{"compound": "gas-phase ligand-exchange reaction PtCl2(CO)2 + GeH4 → PtHCl(CO)2 + GeH3Cl", "method": "ωB97X-D3(BJ)", "length of the first reactant's platinum–chlorine bond undergoing reaction [Å]": 2.28, "first-reactant Mayer bond order for the Pt–Cl bond that undergoes reaction": 0.81, "q(Pt) (Hirshfeld, reactant 1) [e]": 0.33, "separation between the Ge and H atoms of the second reactant's reacting bond [Å]": 1.53, "Mayer bond order of the reacting Ge-H bond in the second reactant": 0.96, "net atomic charge of Ge in the second reactant from Hirshfeld analysis [e]": 0.24}